| Crystal | Space group | Theory | Bulk modulus [GPa] |
|---|---|---|---|
| MnGeF4 | R-3m | r2SCAN+rVV10 | 108 |